With r2SCAN, we obtain for the point defect Hᵢ⁰ in hexagonal ScZnSi (scandium zinc silicide) in P6̄m2 (36-atom simulation cell) a largest shift of a host atom of 0.359 Å.
Calculations on the point defect Oᵢ⁰ in monoclinic MgCdZnO₃ (magnesium cadmium zinc oxide) in P2₁/m (24-atom simulation cell) with r2SCAN yield a largest shift of a host atom of 0.705 Å.
With r2SCAN, we obtain for the point defect Yᵢ⁰ in rhombohedral Y₂GaInN₄ (yttrium gallium indium nitride) in R3̄m (32-atom simulation cell) a largest shift of a host atom of 4.651 Å.
Calculations on a neutral Kr interstitial in Ge5Si3 in P3m1 (32-atom cell) with r2SCAN yield a largest shift of a host atom of 2.459 Å.
With rev-vdW-DF2, we obtain for the point defect Seᵢ⁰ in 1T-platinum diselenide (biaxial ε_∥ = +2.4% on (0001), 27 atoms/cell) a largest shift of a host atom of 1.461 Å.
Calculations on the point defect Liᵢ⁰ in tetragonal NiP₄Si₃ in I4̄2m (32-atom simulation cell) with LDA yield a largest shift of a host atom of 0.108 Å.
Calculations on a neutral F vacancy in NaAuF4 in I4/mcm (24-atom cell) with r2SCAN yield a largest shift of a host atom of 0.197 Å.
Calculations on the point defect Oᵢ⁰ in trigonal As₂Ga₂InN in P3m1 (24-atom simulation cell) with PBEsol yield a largest shift of a host atom of 0.512 Å.
Calculations on the point defect Hᵢ⁰ in orthorhombic O₄SiSn in C222₁ (24-atom simulation cell) with PBE yield a largest shift of a host atom of 0.839 Å.
With PBE, we obtain for the point defect Hᵢ⁰ in cubic tungsten (W) in Im3̄m (32-atom simulation cell) a largest shift of a host atom of 0.065 Å.
With PBEsol, we obtain for the point defect v_Ga⁰ in orthorhombic Al₂BGaNP₃ in Amm2 (32-atom simulation cell) a largest shift of a host atom of 0.518 Å.
With PBE, we obtain for a neutral Be interstitial in LaBeSbO in P4/nmm (32-atom cell) a largest shift of a host atom of 1.050 Å.